Computed values

r²SCAN+rVV10 predicts that one N$_2$ molecule + free-standing holey graphene (six-atom ring vacancy, 6 rim atoms each decorated with a single H) (at the penetration transition state) has a largest harmonic wavenumber from the guest-only partial Hessian (sheet frozen) of 2426 cm-1, a 2nd highest harmonic normal-mode frequency of the guest with all host atoms fixed of 288 cm-1, a 3rd highest harmonic wavenumber of the guest with the sheet frozen of 258 cm-1, a harmonic vibrational wavenumber ν̃ of the guest, 4th highest mode, host atoms frozen of 172 cm-1, a harmonic vibrational wavenumber ν̃ of the guest, 5th highest mode, host atoms frozen of 161 cm-1 and an imaginary frequency along the reaction coordinate with the sheet fixed of 129 cm-1.
rev-vdW-DF2 gives TiSi$_2$(s) formation via TiCl$_4$(g) + 4/3 Si$_3$H$_8$(g) → TiSi$_2$(s) + 2 SiCl$_2$(g) + 16/3 H$_2$(g) (remark: this method missed its lab check, putting depositions too far uphill) a reaction energy from total electronic energies of 2.11 eV, a reaction free energy ΔG(T = 200 °C, p$_i$ = 1 bar for each gas) of -0.83 eV, a reaction free energy ΔG(T = 300 °C, p$_i$ = 1 bar for each gas) of -1.38 eV and a reaction free energy ΔG(T = 400 °C, p$_i$ = 1 bar for each gas) of -1.93 eV.
r²SCAN+rVV10 gives Sc,Nb-codoped polar orthorhombic HfO$_2$ (Pca2₁) with 3.12% Sc and 3.12% Nb on the cation sites (0 GPa, Hf$_{30}$ScNbO$_{64}$ quasirandom supercell, single configuration) an average QTAIM atomic charge of Sc of 2.14 e, an average QTAIM atomic charge of Hf of 2.73 e, an average QTAIM atomic charge of Nb of 2.88 e and an average QTAIM atomic charge of O of -1.36 e.
r²SCAN-D4/SMD//B3LYP-D4 with 12 explicit outer waters gives the reaction [Ni(H$_2$O)$_6$]²⁺ + C$_5$HF$_6$O$_2$⁻ ⇌ [Ni(C$_5$HF$_6$O$_2$)(H$_2$O)$_4$]⁺ + 2 H$_2$O in aqueous solution (ligand, in any protonation state: hexafluoroacetylacetonate) (remark: the same calculation in ωB97M-V/SMD missed its lab check; the method's mean absolute error on like measurements is 1.9 log units) a log10 of the association constant at 25 °C of 9.2.
LAK on r²SCAN geometries predicts that an H atom (neighbours In at 2.00 Å (which has 5 O), In at 2.05 Å (5 O), In at 2.29 Å (5 O); nearest O at 2.45 and 2.50 Å) at interstitial H (charge -1; as H on metal; nearest metals In at 2.0 Å, In at 2.1 Å, In at 2.3 Å, Zn at 2.8 Å and Ga at 3.4 Å) in a-InGaZnO (In:Ga:Zn = 5:1:3) (remark: such values missed their lab check, which had only other elements; a learned potential made the glass; usually not the lowest form at this charge) has an electric quadrupole coupling constant C_Q of the ²H nucleus of 0.023 MHz and an EFG tensor asymmetry of 0.81.
LAK with a full core hole on r²SCAN geometries gives an O atom (neighbours Ga at 1.82 Å (which has 4 O), Ga at 1.84 Å (4 O), Zn at 2.12 Å (4 O); 2.24 Å from the defect) at an O vacancy (charge +2; the missing O was bonded to 1 Ga and 3 Zn; nearest metals Zn at 1.9 Å, Zn at 2.4 Å, Ga at 2.8 Å, Zn at 3.0 Å and Zn at 3.1 Å) in a-InGaZnO (In:Ga:Zn = 1:3:6) (broadened by 1 eV, energy scale aligned to the experimental peak of ZnO) (remark: not checked against measurements; a learned potential made the glass) a maximum cross-section σ$_{max}$ of the 1st of 4 O K-edge absorption peaks of 0.90 Mb, an absolute height of the 2nd of 4 peaks in the oxygen K-edge absorption spectrum of 0.88 Mb, an O K-edge absorption cross section at the 3rd of 4 peaks of 0.90 Mb and an absolute height of the 4th of 4 oxygen K-edge XAS peaks of 0.42 Mb.
HSE06 hybrid DFT gives nickel substituting for germanium (NiGe) in alpha-GeTe [R3m] (chemical potentials referenced to the elemental phases) (remark: a hybrid suits this metal reservoir poorly; not checked against measurements) a defect formation energy with E$_F$ halfway between the VBM and CBM of -0.17 eV, a q minimizing the formation energy E$_f$(q) at E$_F$ = E$_g$/2 above the VBM of 0.00 e, an E$_{form}$ at the VBM (q = 0) of -0.17 eV and an E$_{form}$ at the VBM (q = -2) of 0.72 eV.
transition-state theory on ωB97M-V//r²SCAN+rVV10 gives Mo(CO)6 adsorbed on a full inhibitor layer of hexanethiol (bound by HexSH + OH* → C6H13S* + H2O; 4.5 per nm²) on a-Al$_2$O$_3$ with a surface OH coverage of 7.2 per nm² (1.11 nm² supercell, gas pressure 10 Pa) (remark: not checked against measurements; one patch of a glass that a learned potential made; the slab has a lower form; with estimated vibrations) a lg θ$_{eq}$ for molecular adsorption at 250 °C, with no reactions considered of -8.8.
r²SCAN+rVV10 gives the reaction C3H8ClSi* + H2O → SiMe3Cl + OH* at a full inhibitor layer of chlorotrimethylsilane (bound by SiMe3Cl → SiC3H8Cl* + ½ H2; 1.9 per nm²) on bare Ru(0001) (1.57 nm² cell) (remark: this method missed its lab check on layers' densities and losses; a barrierless path may exist; some of the layer's molecules broke further as it was packed; the reference surface relaxed to a lower form; the surface rearranged as it relaxed) a transition-state level, with the zero of energy at the separated reactants of 0.87 eV.
HSE06 on r²SCAN+rVV10 geometries predicts that layered hexagonal (held flat) AlN with Mg on 8.33% of the cation sites and Ti on 8.33% of the cation sites (clamped to the wurtzite phase's (0001) plane at -3% biaxial strain, one quasi-random Al40Mg4Ti4N48 cell) (remark: this method missed its lab check) has a calculated E$_{gap}$ (counting any defect levels) of 2.39 eV.
RPBE on r²SCAN+rVV10 geometries predicts that single Au atom on freestanding 1H-WS$_2$ monolayer with two adjacent S column vacancies (four S atoms missing) (remark: not checked against measurements) has a through-plane migration barrier across the sheet from the landing site of 3.49 eV.
r²SCAN + Boltzmann transport with a constant mean free path gives MgPd$_5$P [P4/mmm] (structure optimized with r2SCAN) (remark: not checked against measurements) a transverse orbital magnetoresistance ratio averaged over three axes for field times mean free path of 100 T nm of 1.5 %, a transverse orbital magnetoresistance ratio averaged over three axes for field times mean free path of 1000 T nm of 36 %, a longitudinal orbital MR (three-axis average, field × mean free path = 100 T nm) of 0.48 % and a longitudinal orbital MR (three-axis average, field × mean free path = 1000 T nm) of 9.7 %.
r²SCAN ΔSCF gives an O atom (bonded to 3 Al at 1.77 to 1.90 Å; 2.4 Å from the defect's centre; 4.1 Å into the amorphous Al2O3 from the electrode's outer plane) at an O vacancy (3.8 Å into the amorphous Al2O3 from the electrode's outer plane) in a stack of TiN(001)/a-Al$_2$O$_3$/TiN(001) MIM structure with 5.2 added oxygen atoms per nm² (remark: atoms' shifts narrowly missed their lab check; one small model of the interface; the stack has a lower, rebuilt form) a ΔBE (O 1s, same atom, with defect minus without) of 0.68 eV.
scalar-relativistic MP2 gives the isolated neutral Kr–Mo diatomic system (lowest-lying state found, measured from the free-atom dissociation limit) (remark: not checked against measurements) an interatomic potential at 1.6 Å of 17.76 eV, an interatomic potential at 1.8 Å of 8.385 eV, an interatomic potential at 2.2 Å of 2.146 eV, an interatomic potential at 2.4 Å of 1.049 eV, an interatomic potential at 2.6 Å of 0.523 eV and an interatomic potential at 2.8 Å of 0.262 eV.
PBEsol on r²SCAN geometries predicts that an extra ruthenium atom in fluorosilicate glass (SiOF) with F content of 7% (q = +3, midgap Fermi level, mean over the most stable site in each supercell) (remark: not checked against measurements; the glass is a bond-switching model) has a dissolution energy relative to bulk Ru of 11.31 eV and an E$_{sol}$ vs. isolated Ru atom of 3.54 eV.
LAK predicts that RbCu$_4$S$_3$ [P4/mmm] (structure optimized with r2SCAN) has a resistivity–mean free path product for transport along a, constant-λ approximation of 22.0 ×10⁻¹⁶ Ω m², a product of bulk resistivity and electron mean free path for current along c, with constant mean free path of 113 ×10⁻¹⁶ Ω m² and a ratio λ/⟨σ⟩ of mean free path to direction-averaged conductivity (constant λ) of 30.0 ×10⁻¹⁶ Ω m².
B3LYP-D4/C-PCM gives the intermediate in the aqueous cleavage of the Si-O bond of Si(CH3)(OH)2-OSi(OH)3 (a cluster model of a low-k organosilicate) by acid hydrolysis with H3O⁺ (3 further explicit waters, etchant at 1 mol/L, associative path; at this point: adduct) a length of the Si–O bond to the leaving group of 1.911 Å.
RPBE predicts that the (21$\bar{3}$4) boundary between twin-related grains of WC in the WC crystal structure (remark: not checked against measurements; may not be converged) has a work of separation of the interface of 4.04 J m⁻².
r2SCAN meta-GGA gives LiIrIn2 [Fm-3m] (r2SCAN structure) a ballistic conductance per unit area across the (001) plane of 0.779 ×10¹⁵ S/m², a ballistic conductance per unit area across the (110) plane of 0.759 ×10¹⁵ S/m² and a ballistic conductance per unit area across the (111) plane of 0.771 ×10¹⁵ S/m².
r²SCAN-D4//PBE0-D3(BJ) predicts that gaseous Ni(Me-amd)2 (Me-amd: N,N'-dimethylacetamidinate) has an energy of the triplet relative to the singlet of 34.4 kJ/mol.
PBEsol ΔSCF on r²SCAN+rVV10 geometries predicts that a surface Si atom (bonded to 4 O; 1.1 Å below the surface's top heavy atom; one of 8 alike) of dehydrated amorphous SiO$_2$ with strained, exposed Si sites and 1.4 free OH/nm² (remark: its lab check passed, but had no case like this; one small patch, and a learned potential made the glass; the surface is metastable, as it has a lower form) has a Si 2p3/2 core ionization energy (vacuum-level reference, calibrated using one measured peak) of 109.11 eV and an E$_B$(Si 2p3/2) − E$_B$(substrate Si 2p3/2) of 0.54 eV.
rev-vdW-DF2 predicts that Cp adsorbed on Al/Ir-terminated IrAl(110) has a shortest C-Ir distance (adsorbate C, surface Ir) of 2.22 Å, a shortest C-Al distance (adsorbate C, surface Al) of 2.54 Å and a max. C-C bond length (adsorbate) of 1.50 Å.
r²SCAN-D4//ωB97X-D3(BJ) predicts that the reaction WO(OH)(g) + e⁻ → WO⁻(g) + OH(g) (remark: not checked against measurements) has a thermochemical threshold at 0 K of 4.08 eV.
PBE0-D3(BJ)//ωB97X-D3(BJ) predicts that gaseous Nb(NtBu)Cl⁻ (quartet, anion of: (tert-butylimido)chloroniobium) (remark: the doublet is spin-contaminated, so the true gap may differ much; a ground state's spin is unsure) has a doublet-state electronic energy with respect to the quartet state of 0.33 eV.
ωB97M(2)//PBE0-D3(BJ) gives the gas-phase reaction Zr(MeCp)2Me(OMe) + NH3 → Zr(MeCp)Me(NH2)(OMe) + MeCpH (remark: not checked against measurements) a ΔH$_{rxn}$ at 298 K of 97.5 kJ mol⁻¹.
r2SCAN meta-GGA gives a Zn atom (bonded to 4 O; 2.96 Å from the defect) at an O vacancy (charge +2; the missing O was bonded to 2 In and 2 Zn; nearest metals Zn at 2.3 Å, In at 2.4 Å, Zn at 2.5 Å, In at 2.6 Å and Zn at 3.0 Å) in a-InGaZnO (In:Ga:Zn = 5:1:6) (remark: such values missed their lab check; a learned potential made the glass) a ⁶⁷Zn quadrupole coupling C_Q (eQV_zz/h) of 18.1 MHz and an EFG tensor asymmetry of 0.16.
optB88-vdW//PBE0-D3(BJ) gives the gas-phase reaction Ru(cymene)(tmm) → Ru(cymene) + tmm (cymene: p-cymene, tmm: trimethylenemethane) (remark: not checked against measurements; a species has a lower, rearranged form) a Δ$_r$H(298 K) of 508.6 kJ mol⁻¹.
B3LYP-D4/C-PCM gives the intermediate in the aqueous oxidation of the Si-Si bond of Si(SiH3)2(OH)-SiH3 (a cluster model of silicon) by H2O2 (6 further explicit waters, etchant at 1 mol/L, multistep oxidation; at this point: adduct) a Si–Si distance to the leaving group of 2.357 Å.
r²SCAN on HSE06 geometries predicts that nitrogen in an interstitial position (N$_{\mathrm{i}}$) in zincite (ZnO) (charge +1, spin 1, about Cs symmetry, nucleus: N with 1 O at 1.25 Å and 2 Zn at 2.07 Å, part of the defect and with the most spin) (remark: in a test radical the isotropic part was over 25% off the all-electron value) has an isotropic ¹⁴N hfcc of 35.1 MHz and a dipolar hyperfine coupling T of ¹⁴N (A∥ = A$_{iso}$ + 2T) of -16.7 MHz.
rev-vdW-DF2//r²SCAN+rVV10 gives the reaction C2H2(g) → C2H2* (addition to dangling bonds; one C atom bonds to each site) at the two atoms of one dimer (bare Ge and bare Ge) on clean Si(001)-(2×1) (2.36 nm² slab cell) (remark: not checked against measurements) an adsorption energy prior to reaction, negative for binding of -0.52 eV and a reaction energy relative to the separated reactants of -1.68 eV.
HSE06-D3(BJ)//r²SCAN+rVV10 predicts that the reaction Mo(cht)(CO)3 → Mo(cht)(CO)2* + CO (Mo(cht)(CO)3 = tricarbonyl(cycloheptatriene)molybdenum) on amorphous MoO$_3$ with 4.1 × 10¹⁴ OH/cm² (model of Mo native oxide) (lateral cell area: 1.46 nm²) (remark: not checked against measurements; one patch of a glass that a learned potential made) has a reaction energy from the separated reactants to the separated products of -0.56 eV.
LAK on r²SCAN geometries predicts that an In atom (with a share of the trapped electrons; neighbours O at 2.15, 2.24, 2.24, 2.30 and 2.44 Å; nearest metal Ga at 2.68 Å; 2.86 Å from the defect) at interstitial H (charge -1; as a hydroxyl; nearest metals Ga at 2.4 Å, Ga at 2.5 Å, Ga at 2.5 Å, Ga at 2.8 Å and In at 2.9 Å) in amorphous In-Ga oxide (In:Ga = 1:1) (remark: such values missed their lab check, which had only other elements; a learned potential made the glass; it may ionize in a larger cell; metals trap two of the electrons, and in HSE06 such forms are almost never as stable as charge +1; includes a lasting rearrangement of the glass) has a nuclear quadrupole interaction constant C_Q(¹¹⁵In) of -311 MHz and an EFG tensor asymmetry of 0.71.